Computed values

Formula  Method  Remark  log10 of the rate constant for desorption in s⁻¹ at 200 °C  log10 of the rate constant for desorption in s⁻¹ at 300 °C  log10 of the rate constant for desorption in s⁻¹ at 400 °C
CpH adsorbed on Al-terminated D023-ZrAl3(110)  detailed balance with unit sticking on r2SCAN+rVV10//rev-vdW-DF2  the same calculation in rev-vdW-DF2 missed its lab check on binding energies  5.1  7.2  8.6